Y6RhZn5 (Cmmm) by DFT-r2SCAN → formation energy -0.50 eV/atom